Simulation summary

compound	symmetry	theory	result
ordered CaI1.5Cl0.5	#12	r2SCAN+rVV10	electrons per atom (filled shells, I 5p) 5.7; band centre from the valence band top (filled shells, I 5p) -1.13 eV; electrons per atom (filled shells, Cl 3p) 5.8; band centre from the valence band top (filled shells, Cl 3p) -2.69 eV
C15H18BrNO4S	#4	r2SCAN+rVV10	electrons per atom (filled shells, C 2p) 2.7; band centre from the valence band top (filled shells, C 2p) -5.08 eV; electrons per atom (filled shells, H 1s) 0.6; band centre from the valence band top (filled shells, H 1s) -5.19 eV; electrons per atom (filled shells, O 2p) 4.6; band centre from the valence band top (filled shells, O 2p) -4.27 eV